Within GGA-PBEsol, Nb4 Sn3 (I4/mmm, tetragonal) is found to have a V/N of 19.1 Å^3/atom.
Ba5 Li1 Zn4 (P4/mmm, tetragonal) was studied in PET-MAD-S 1.6 (machine-learned potential) (remark: without LO-TO splitting), where its ω$_{max}$(Γ) equals 214 cm-1.
Within r²SCAN, Ba2 Pb1 Te3 (P$\bar{3}$m1, trigonal) is found to have a θ$_D$^el of 173.1 K.
CoN (F-43m) (+2% biaxial strain in the (110) plane, other dimensions held) was studied in HSE, where its DOS near E$_F$ (about ±0.2 eV) equals 0.602 states/eV per atom and its average electron speed at the Fermi level equals 5.886 10⁵ m/s.